Within HSE06 on r2SCAN geometries, an In atom (bonded to 4 O; 2.79 Å from the defect) at an O vacancy (charge +2; the missing O was bonded to 2 In, 1 Ga and 1 Zn; nearest metals Ga at 2.0 Å, Zn at 2.0 Å, In at 2.2 Å, In at 2.7 Å and In at 2.8 Å) in low-density non-crystalline InGaZnO4 (mass density 5.53 g/cm³) (remark: such values missed their lab check, which had only other elements; a learned potential made the glass) is found to have an indium-115 quadrupolar coupling C_Q of 258 MHz.